First-principles data

Formula; Case; Theory; Remark; Q_Bader of Cl (ground state) [e]
pristine Mo(110); Cl atom (bonded to W) of intact adsorbed WOCl4, θ = 0.89 nm⁻²; r2SCAN on r2SCAN+rVV10 geometries; "partly dissociated, with a bond stretched by over 18%; at best metastable, as a reacted form is lower"; -0.58